Simulation summary

[transition-state theory with Eckart tunneling on r2SCAN-D4//ωB97X-D3(BJ)] the gas-phase ligand exchange SiH2Cl2 + SiH2Cl2 → SiHCl3 + SiH3Cl (remark: not checked against measurements): log10 k at 100 °C (high-pressure limit, k in cm³ molecule⁻¹ s⁻¹) = -37.2, log10 k at 200 °C (high-pressure limit, k in cm³ molecule⁻¹ s⁻¹) = -32.3, log10 k at 300 °C (high-pressure limit, k in cm³ molecule⁻¹ s⁻¹) = -29.2, log10 k at 400 °C (high-pressure limit, k in cm³ molecule⁻¹ s⁻¹) = -26.9
[HISS] Ge replacing In, plus added H, near the interface of an amorphous HfO2 layer on amorphous In2O3, 3.1 Å into the amorphous In2O3 from interface 1 (remark: one site in one model; includes a wider rearrangement of the stack; not checked against measurements): H binding energy with EF at the valence band edge of a-In2O3 (free-atom reference, positive = bound) = 6.05 eV, binding energy of H relative to a free H atom (positive if bound), Fermi level at midgap of amorphous In2O3 = 4.57 eV, energy released on binding a free H atom, with the Fermi level at the conduction-band minimum of amorphous In2O3 = 3.01 eV
[r2SCAN] GaN (P6_3mc, no. 186), ordered alloy with Al substituting for 1 of 8 Ga atoms, wurtzite structure, neutral Ga7AlN8 cell of symmetry P3m1, in shear on (10-10) along [-12-10], other stresses relaxed: E_strain at shear strain γ = 1.4% = 0.8 meV per atom, E_strain at shear strain γ = 3.5% = 5.0 meV per atom, E_strain at shear strain γ = 7% = 19.8 meV per atom, E_strain at shear strain γ = 10.5% = 44.0 meV per atom, E_strain at shear strain γ = 14% = 76.6 meV per atom, E_strain at shear strain γ = 17.5% = 116.4 meV per atom
[r2SCAN] amorphous oxide of Ga and Zn in the atomic ratio 1:2, Zn atom (bonded to 4 O at 1.93 to 2.11 Å), defect-free, quenched sample 2 (remark: such values missed their lab check; a learned potential made the glass): ⁶⁷Zn quadrupole coupling C_Q (eQV_zz/h) = 21.7 MHz, electric-field-gradient (EFG) asymmetry η = 0.38
[r2SCAN-D4//ωB97X-D3(BJ)] gas-phase dissociative ionization e⁻ + GeH2Et → GeH2 + C2H5⁺ + 2 e⁻ (remark: not checked against measurements): 0 K thermochemical threshold energy = 10.30 eV
[r2SCAN + defect scattering theory] AlOs (Pm-3m, no. 221), N interstitial defect (remark: not checked against measurements; spin-orbit coupling would change it): Δρ0/c in the dilute limit = 3.65 μΩ cm per at.%
[r2SCAN] polar o-HfO2 with 12.5% of the cations replaced by Yb and 3.12% of the O sites left vacant as compensation, stress-free, one quasi-random Hf28Yb4O62 cell, single domain, axis 1 the long one and 3 along the polarization as counted from fluorite (remark: not checked against measurements): 33 component of the piezoelectric stress tensor e = -0.62 C/m², 31 component of the piezoelectric stress tensor e = -0.52 C/m², 32 component of the piezoelectric stress tensor e = -1.02 C/m², 15 component of the piezoelectric stress tensor e = 0.10 C/m², 24 component of the piezoelectric stress tensor e = 0.64 C/m²
[optB88-vdW//r2SCAN+rVV10] amorphous Ta2O5 film surface with an areal OH density of 4.7/nm², tricarbonyl(trimethylenemethane)ruthenium adsorbed on a full inhibitor layer of bis(dimethylamino)dimethylsilane (bound by SiMe2(NMe2)2 + H* → SiC4H12N* + C2H7N; 3.1 per nm²), 1.27 nm² cell (remark: not checked against measurements; one patch of a glass that a learned potential made; the slab has a lower form): molecular adsorption energy (negative if bound) = -0.58 eV
[LAK] rocksalt ScSb, r2SCAN structure (remark: without dispersion, so weakly bound layers or chains may lie too far apart): Sharvin conductance per unit area through the (001) plane = 0.154 ×10¹⁵ S/m², Sharvin conductance per unit area through the (110) plane = 0.158 ×10¹⁵ S/m², Sharvin conductance per unit area through the (111) plane = 0.161 ×10¹⁵ S/m²
[ωB97M-V//ωB97X-D3(BJ)] gaseous GaMe2(SiCl3), name: dimethyl(trichlorosilyl)gallium (remark: not checked against measurements): vertical ionisation energy (VIE) = 9.36 eV, adiabatic ionisation energy = 8.51 eV, vertical electron affinity EA_v = 0.42 eV, EA_ad = 1.05 eV, vertical detachment energy of the anion = 1.87 eV
[r2SCAN-D4//ωB97X-D3(BJ)] the gas-phase ion-pair formation e⁻ + Si(nPr)F2 → SiF2⁻ + nPr⁺ (rearranged) + e⁻ (remark: not checked against measurements): 0 K thermochemical threshold energy = 8.51 eV
[scalar-relativistic PBE0] an isolated pair of neutral In and La atoms, lowest electronic state found, relative to the separate atoms (remark: not checked against measurements): interatomic potential at 0.8 Å = 742.9 eV, interatomic potential at 0.9 Å = 467.6 eV, interatomic potential at 1 Å = 296.4 eV, interatomic potential at 1.1 Å = 192.1 eV, interatomic potential at 1.2 Å = 128.4 eV, interatomic potential at 1.3 Å = 88.02 eV
[detailed balance with unit sticking on RPBE//rev-vdW-DF2] MoCp2Cl2 adsorbed on Mo(110) (remark: the same calculation in rev-vdW-DF2 missed its lab check on binding energies; some starts fell apart, so it may be short-lived): log10 k_des(200 °C) in s⁻¹ = 6.5, log10 k_des(300 °C) in s⁻¹ = 8.5, log10 k_des(400 °C) in s⁻¹ = 9.8
[HISS] diamond cubic Si (Fd-3m, no. 227), Au interstitial defect, net spin 0 μB at charge +1 and 1 μB at charge 0 (remark: one charge is never the lowest (negative U); one vibration describes it poorly; such values missed their lab check): HR factor, q = +1, starting at the q = 0 geometry = 27, energy of the effective phonon mode at charge +1, 1D configuration coordinate for the +1/0 transition = 6 meV, energy of the effective phonon mode at charge 0, 1D configuration coordinate for the +1/0 transition = 8 meV
[rev-vdW-DF2//r2SCAN+rVV10] H-covered InP(001)-2×2, reaction In(CH3)3(g) + H* → In(CH3)2* + CH4(g) (exchange with a surface group; the molecule's C atom bonds to the surface group's H atom, and the rest of the molecule stays on the surface) at a surface P atom, one H on each dimer, 1.39 nm² cell (remark: not checked against measurements): E_ads of the unreacted molecule (negative = bound) = -0.84 eV, energy of reaction between isolated reactants and isolated products = -1.63 eV, ΔE_rxn from the separated reactants to the adsorbed products, prior to desorption = -1.25 eV
[HSE06 ΔSCF on r2SCAN+rVV10 geometries] am-InGaZnO4 with a surface OH concentration of 6.9 per nm², surface Zn atom (bonded to 3 O, and to S of the adsorbate; 3.3 Å below the adsorbate-free surface's top heavy atom) beside reacted H2S (split into SH (on Zn) and H (on O)), coverage 0.86 per nm² (remark: its lab check passed, but had no case like this; one small patch, and a learned potential made the glass; the surface is metastable, as it has a lower form; other products may be lower): ΔEB(Zn 2p3/2) relative to the substrate line = 0.05 eV
[r2SCAN] glassy Ga2O3, O atom (bonded to 3 Ga; 2.84 Å from the defect) at an O vacancy (charge +2; the missing O was bonded to 3 Ga; nearest metals Ga at 2.1 Å, Ga at 2.1 Å, Ga at 2.3 Å, Ga at 2.7 Å and Ga at 3.1 Å) (remark: not checked against measurements; a learned potential made the glass; without the cell's charged background, about 0.2 eV higher per unit of positive charge; with the core hole its sign may differ): initial-state chemical shift of the O 1s binding energy from its mean in the defect-free film = 0.37 eV, initial-state O 1s core-level binding energy shift relative to the same atom in the defect-free structure = 0.46 eV
[RPBE//rev-vdW-DF2] the reaction N(CH3)2* + N2H4* → HN(CH3)2* + NH2NH* on W(110): Ea relative to separately adsorbed reactants = 0.53 eV
[r2SCAN with HSE06 band edges] ZrO2 (P42/nmc), Sc on Zr's site, with the pure elements as reservoirs (remark: not checked against measurements): ΔHf (EF = E_VBM + Eg/2) = 0.93 eV, stable charge state q at midgap EF = -1 e
[transition-state theory on rev-vdW-DF2//r2SCAN+rVV10] amorphous TiO2 film surface with an areal OH density of 4.1/nm², H2 adsorbed on a full inhibitor layer of trimethoxy(propyl)silane (bound by Si(nPr)(OMe)3 + H* → SiC5H13O2* + CH4O; 2.0 per nm²), 1.46 nm² cell, gas at 10 Pa (remark: r2SCAN+rVV10 missed its lab check on layers' densities and losses; one patch of a glass that a learned potential made): log10 of the equilibrium site occupancy (fraction of sites) by the intact molecule at 250 °C, neglecting reactions = -9.4
[LDA on rescaled PBEsol geometries] TiN (Fm-3m, no. 225), step running along the [010] direction on the (100) facet, unreconstructed, one layer high (remark: the same calculation in r2SCAN+rVV10 missed its lab check): step formation energy β per unit length extrapolated to infinite terrace width from 4.2–12.6 Å wide terraces = 252.4 meV/Å
[transition-state theory on optB88-vdW//r2SCAN+rVV10 (no better than guessing on published processes)] bare W(110) against amorphous Si3N4 having 4.3 NH2 and 4.3 NH sites per nm², initial uptake of MoOF4 after the inhibitor aniline (100 Pa; a full layer wherever it stays), precursor at 10 Pa (remark: r2SCAN+rVV10 missed its lab check on sticking probabilities; first steps on ideal surfaces, not a film's selectivity; one patch of a glass that a learned potential made; the slab has a lower form; this approach missed its lab check on selectivity; uptake on W(110) may be too high): log10 of the uptake rate ratio of W(110) to Si3N4 at 250 °C = 0.0, log10 of the uptake rate ratio of W(110) to Si3N4 at 400 °C = 0.0, log10 of the uptake rate ratio of W(110) to Si3N4 at 550 °C = 0.0
[r2SCAN+rVV10] one Nb atom on a free-standing trigonal-prismatic (1H) WS2 monolayer missing one S atom from its upper face, at the transition state for passing through: z coordinate relative to the sheet's mid-plane = -1.48 Å, QB(Nb) = 1.23 e, Hirshfeld atomic spin moment, Nb = 0.04 Bohr magnetons, total magnetization = 1 Bohr magnetons, closest Nb–S distance = 2.29 Å, closest Nb–W distance = 2.51 Å
[HSE06-D3(BJ)//r2SCAN+rVV10 with a ωB97M-V cluster correction] amorphous SiO2 with a surface Si-CH3 density of 4.1 nm⁻², etch step (*O)3Si(CH3) + HCl(g) → (*O)2SiCl(CH3) + *OH (HCl breaking the Si-O back bond), at the Si that starts bonded to O at 1.62, O at 1.64, O at 1.67 and C at 1.85 Å, whose 1.62 Å bond breaks, 1.45 nm² cell (remark: not checked against measurements; may include the release of crowding strain; one patch of a glass that a learned potential made; one site of one small amorphous model): energy change on forming the product from the separated reactants = 0.64 eV